AgGa3As2Te2 [#115] by PBEsol -> polycrystalline shear modulus in the Voigt-Reuss-Hill approximation 23.31 GPa, Young's modulus (Voigt–Reuss–Hill average) 61.58 GPa, C11 90.73 GPa, C12 33.47 GPa, C13 45.74 GPa, C33 85.41 GPa
CsAuS3 [#15] by HSEsol -> theoretical direct gap E_g,dir 3.007 eV, harmonic average of the effective mass of holes over crystal directions 1.954 mₑ
Ga7P5Sb2 [R3m] by PET-OMat-S (machine-learned potential) -> bulk modulus 62 GPa
Ti4N3 [#65] by MS-PBEl (remark: doubtful: it includes the strain energy of another functional's geometry) -> ΔH_f -1.53 eV per atom
RbNiAsF6 [#143] by PBEsol -> minimum optical phonon frequency ω_min at the Γ point (imaginary modes negative) 72.27 cm-1
rhombohedral BiFeO3 [R3c] by r2SCAN -> minimum optical phonon frequency ω_min at the Γ point (imaginary modes negative) 81.46 cm-1
LiNbOsSn [#216] by r2SCAN -> V/N 15.9 Å³/atom
Mg2CdZnSe4 [#160] by SevenNet-l3i5 (machine-learned potential) -> minimum optical phonon frequency ω_min at the Γ point (imaginary modes negative) 32.65 cm-1